Calculated properties

According to r2SCAN+rVV10, cubic spinel CuIn5S8 has a density of 4.87 g/cm³, an energy above competing phases of -15 meV/atom and a cohesive energy of 3.75 eV/atom. When Cu0.5In2.5S4 (alloy, spinel, Fd-3m) is measured, the density is 4.85 g/cm³ (X-ray density).
According to r2SCAN meta-GGA, the (10-12) Hf3Nb2Ga3 surface [P6_3/mcm, #193] has a work function of 4.2 eV.
According to r2SCAN+rVV10, the (0001) Cu2ScS2 surface [P-3m1, #164] has a work function of 3.4 eV.
At the r2SCAN meta-GGA level, the (001) Ru3ZnGaAl3 surface [P4mm, #99] (remark: on the Zn side of (001), nearest to Zn) shows a barrier to splitting gaseous H2 in r2SCAN of 1.00 eV, a transition-state energy for splitting H2 in r2SCAN of 1.00 eV and an energy of H2's fragments side by side in r2SCAN of 0.20 eV.